With HISS, we obtain for a vacant S site near the amorphous HfO2/monolayer WS2 interface (located in the single layer of WS2, 1.5 Å off interface #1) (remark: one site in one model; shallow levels aren't counted) a stable charge state with the Fermi level at the VBM of monolayer WS2 of 0.00 e and a most stable charge state for E_F at the CBM of single-layer WS2 of -1 e.